Computed values

gaseous Cu(MeCp) / ωB97M-V//PBE0-D3(BJ) / ground-state spin multiplicity: 1
CuAl (111) surface (C2/m), outer planes as cut: Cu/AlCu/Cu/Al2 at depths of 0.0/0.3/0.7/1.4 Å, axes: 12.1 × 4.1 × 6.9 Å / rev-vdW-DF2 (remark: not checked against measurements) / surface energy (at mid-range chemical potentials): 1.6 J/m2 / surface energy (Al-poor limit): 1.6 J/m2 / surface energy (Al-rich limit): 1.6 J/m2
Hf_W with an adjacent Se vacancy in freestanding single-layer 2H-WSe2 / r2SCAN+rVV10 (remark: not checked against measurements) / binding energy (positive if they attract) (between neutral defects): 0.13 eV
non-crystalline In–Ga–Zn oxide with [In]:[Ga]:[Zn] = 2:2:1, O atom (bonded to 4 In at 2.11 to 2.39 Å), defect-free, melt-quenched sample 3 / LAK on r2SCAN geometries (remark: such values missed their lab check; a learned potential made the glass) / quadrupole coupling C_Q of ¹⁷O: -2.00 MHz
gas-phase dissociative ionization e⁻ + AlCl(OtBu) → AlCl⁺ + OtBu + 2 e⁻ / PBE0-D3(BJ)//ωB97X-D3(BJ) (remark: not checked against measurements) / thermochemical threshold energy at 0 K: 12.01 eV
a Si dangling bond (backed by three C) with added F near the interface of SiO2 on the polar faces of 4H-SiC (model 2), 0.8 Å into the 4H-SiC from interface 1, the Si face, (0001), of 4H-SiC against SiO2 / r2SCAN (remark: one site in one model; the site was built around H, so may be tight; a lower structure may be missing; not checked against measurements) / binding energy (positive if bound) relative to a free F atom (charge 0 before and after): 6.22 eV / binding energy (positive if bound) relative to a free F atom (Fermi level at the VBM of 4H-SiC): 4.95 eV / binding energy (positive if bound) relative to a free F atom (Fermi level at mid-gap of 4H-SiC): 6.22 eV / binding energy (positive if bound) relative to a free F atom (Fermi level at the CBM of 4H-SiC): 6.14 eV
columbium (Im-3m), vacancy-assisted W migration, substituting for Nb, as a complex with a vacant Nb site / RPBE on r2SCAN geometries (remark: the same calculation in r2SCAN missed its lab check on differences between solutes) / activation energy of diffusion with equilibrium vacancies: 3.88 eV / activation energy of diffusion at a fixed vacancy concentration: 1.27 eV
step in which adsorbed CH3CNCH and adsorbed O react to give adsorbed CH2CNCH and adsorbed OH on Ir(111) / rev-vdW-DF2 (remark: not checked against measurements) / reaction energy (each species adsorbed separately): 0.20 eV
reaction Ti(N(CH3)2)2Cl* → Ti(N(CH3)2)2* + Cl* on Si-terminated C54-TiSi2(111) / r2SCAN+rVV10//rev-vdW-DF2 (remark: this method puts whole depositions too far uphill) / reaction energy (each species adsorbed separately): 0.54 eV
elemental silicon, substitutional Cu impurity (CuSi), charge -2, spin 1/2, about Cs symmetry, nucleus: Si with 1 Cu at 2.31 Å and 3 Si at 2.34 to 2.37 Å, with the most spin / DD-PBE0 on HSE06 geometries (remark: the isotropic part lacks core polarization) / isotropic ²⁹Si hyperfine coupling a: -202 MHz / axial ²⁹Si hyperfine coupling b (A∥ = a + 2b): -24.2 MHz
Al-for-Hf substitution in a metal-insulator-metal structure (TiN(111) electrodes, orthorhombic Hf0.5Zr0.5O2, 5.6 excess O per nm²), 3.1 Å into the orthorhombic Hf0.5Zr0.5O2 from the electrode's terminating plane at interface 1, site bound to 7 O atoms, 6.3×10¹³/cm² / HSE06 (remark: one site in one model; run without spin; a hybrid's energy for a metal is a doubtful reference; not checked against measurements) / formation energy at the electrode's Fermi level (against fcc Al and hcp Hf): 0.86 eV
clean Cu(111), band of the S-C stretch of CH2 bonded to C and S (mixed with the skeletal bend at CH2 bonded to C and S; one mode per cell) at the reacting site after the step EtSH → SEt* + H* (EtSH dissociates at a bond to H), supercell cross-section 0.9 nm² / PBEsol (remark: the product may have lower forms) / mean length of the stretching bonds: 1.851 Å
the gas-phase oxidative addition Ru(C2H5)Cp(CO) + SiH4 → RuH(C2H5)(SiH3)Cp(CO) / ωB97M-V//ωB97X-D3(BJ) (remark: this method missed its lab check on transition metals' reaction enthalpies; the bond is only partly broken in the product) / reaction enthalpy at 298 K: -86.6 kJ/mol / Gibbs energy of reaction at 100 °C and 1 bar: -31.3 kJ/mol / Gibbs energy of reaction at 200 °C and 1 bar: -16.4 kJ/mol / Gibbs energy of reaction at 300 °C and 1 bar: -1.6 kJ/mol / Gibbs energy of reaction at 400 °C and 1 bar: 13.1 kJ/mol
ferroelectric orthorhombic hafnium(IV) oxide, S hopping between interstitial positions, path: the lowest for long-range travel along one line, charge -2 / HSE06 (remark: a rival form or path lies close; not checked against measurements) / lowest principal value of the saddle's elastic dipole less the ground state's orientation average (positive if it expands the crystal): -10.8 eV / middle principal value of the saddle's elastic dipole less the ground state's orientation average (positive if it expands the crystal): 0.6 eV / highest principal value of the saddle's elastic dipole less the ground state's orientation average (positive if it expands the crystal): 7.9 eV
reaction GaF2(NH2)(g) + e⁻ → GaF(NH2)⁻(g) + F(g) / CCSD(T)//ωB97X-D3(BJ) (remark: not checked against measurements) / thermochemical threshold energy at 0 K: 3.40 eV
non-crystalline In–Ga–Zn oxide with [In]:[Ga]:[Zn] = 1:3:2, O atom (bonded to 3 Ga and 1 Zn; to 3 Ga without the defect; 3.72 Å from the defect) at interstitial H (charge -1; as a hydroxyl; nearest metals Zn at 2.2 Å, Ga at 2.5 Å, Ga at 2.7 Å, In at 2.8 Å and Ga at 3.0 Å) / r2SCAN (remark: not checked against measurements; a learned potential made the glass; it may ionize in a larger cell; metals trap two of the electrons, and in HSE06 such forms are almost never as stable as charge +1; includes a lasting rearrangement of the glass; without the cell's charged background, about 0.2 eV higher per unit of positive charge; with the core hole its sign may differ) / initial-state O 1s binding-energy shift (relative to its element's mean in the defect-free film): 0.71 eV / initial-state O 1s binding-energy shift (relative to the same atom without the defect): 0.17 eV